Simulation summary

| formula | space group | theory | remark | calculated E_g [eV] |
|---|---|---|---|---|
| rhombohedral AgNiTe₂ | No. 166 | HSE06 hybrid DFT | - | 0.00 |
| MnSeO3 | P21/c | HSE06 hybrid DFT | - | 4.32 |
| monoclinic Tl₅CmS₄ | No. 12 | HSE06 hybrid DFT | - | 0.92 |
| orthorhombic F₅Tl₂Tm | No. 71 | r2SCAN meta-GGA | 4f levels left out | 4.24 |